Computed values

r2SCAN gives WTaAl₂ (P4/mmm) an electronic density of states near the Fermi level (within about 0.2 eV) of 0.544 states/eV per atom, an average Fermi velocity of 5.349 10⁵ m/s, a direction-averaged Drude plasma frequency of 6.443 eV, an in-plane Drude plasma frequency of 6.532 eV, a ħω_p,c of 6.262 eV and an orientationally averaged ρλ figure of merit of 8.575 10⁻¹⁶ Ω m². PBEsol gives 15R-SiC a formation energy of -0.3 eV atom⁻¹. As measured, SiC (R3m) has a formation enthalpy of -65.6 kJ/mol, or -0.34 eV/atom (15R, 298 K). PBEsol predicts that niccolite (NiAs) (pressure: 2 GPa) (remark: without LO-TO splitting) has a highest optical phonon frequency at Γ of 305 cm⁻¹. PBEsol predicts that NaLi5S3 (Imm2) has a cell volume per atom of 17 Å^3/atom.